Simulation summary

holmium aluminate perovskite
functional: r²SCAN
C11: 330 GPa
C12: 144 GPa
C13: 138 GPa
C22: 365 GPa
C23: 149 GPa
C33: 396 GPa